Calculated properties

normal spinel MgAl2O4, substitutional Fe impurity at the Al site, 1 in 16 by TPSSh => calculated widest gap near the Fermi level 1.711 eV, calculated gap between filled and empty levels 1.711 eV, net spin moment of the cell 1 μB, largest spin moment on one atom 1.027 μB
BiSb2Te3 in P-3m1, substitutional Se impurity at the Te site (next to 3 Sb), 1 in 24 by PBEsol0 (remark: doubtful) => calculated widest gap near the Fermi level 0.463 eV, calculated gap between filled and empty levels 0.463 eV